Computed values

Within DD-RSH-CAM, Be replacing Al (Be(Al)) in cubic double perovskite Sr2AlNbO6 (1/4 substitution) is found to have a calculated gap between filled and empty levels of 0.000 eV and a largest spin moment on one atom of 0.083 μB.
Within HSE06 hybrid DFT, the neutral In vacancy (V(In)) (site 1 of 6) in trigonal In6P4AsSb [P3m1] (36-atom host supercell) (remark: doubtful: the moment doesn't fit the electron count, so bands are partly filled on this k-mesh) is found to have a calculated gap between filled and empty levels of 0.000 eV, a net spin moment of the cell of 2 μB and a largest spin moment on one atom of 0.425 μB.
Within optB88-vdW, a neutral Sn-on-Ge antisite (site 8 of 8) in SnGe4Si [Cm] (36-atom cell) is found to have a calculated gap between filled and empty levels of 0.051 eV.
The neutral Fe vacancy (V(Fe)) in cubic K2FeO6I [Fm-3m] (40-atom host supercell) was studied in HSE06 hybrid DFT (remark: not the ground state), where its calculated gap between filled and empty levels equals 0.410 eV, its net spin moment of the cell equals 18 μB and its largest spin moment on one atom equals 4.200 μB.
The neutral O vacancy (V(O)) (site 3 of 3) in monoclinic CaMoSiO5 [C2/c] (32-atom host supercell) was studied in HSE06 hybrid DFT, where its calculated gap between filled and empty levels equals 1.078 eV and its largest spin moment on one atom equals 1.211 μB.
As substituting for S (next to 4 Ge and 2 Sn) in SnGe2STe2 [Pm] (1 in 4) was studied in HSE06 hybrid DFT, where its calculated gap between filled and empty levels equals 0.000 eV.
Within HSE06 hybrid DFT, the neutral Al vacancy (V(Al)) in rhombohedral YAlCO [R-3m] (32-atom host supercell) is found to have a calculated gap between filled and empty levels of 0.000 eV.
Neutral interstitial H (H(i)) in orthorhombic Sr5Sn3 [Fmmm] (32-atom host supercell) was studied in DFT-LDA, where its calculated gap between filled and empty levels equals 0.000 eV.